Calculations on Pb4HgTeSe4 [I4/m] with LDA yield a density of states within about 0.2 eV of the Fermi energy of 0.197 states/eV per atom.